DFT results

PET-MAD-S 1.6 (machine-learned potential) run on NaCd2GaS4 in I-42m finished: VRH shear modulus G = 14.66 GPa, E_Hill = 40.01 GPa, elastic stiffness constant C11 = 74.39 GPa, elastic stiffness constant C12 = 43.29 GPa, elastic stiffness constant C13 = 45.08 GPa, elastic stiffness constant C33 = 47.70 GPa